First-principles data

We ran r²SCAN on Fe5Sc in F-43m, No. 216 and found that its 3d-projected electron count per Sc site in the occupied bands is 2.0, its band center ε_3d − EF of occupied Sc states is -1.61 eV, its 3d-projected electron count per Fe site in the occupied bands is 6.8 and its band center ε_3d − EF of occupied Fe states is -2.10 eV.
We ran r²SCAN on Al5AuBaPt in Imm2, No. 44 and found that its average volume of barium atoms by Bader partitioning is 25.5 Å3, its average volume of platinum atoms by Bader partitioning is 38.9 Å3, its average volume of gold atoms by Bader partitioning is 36.9 Å3 and its average volume of aluminum atoms by Bader partitioning is 11.9 Å3.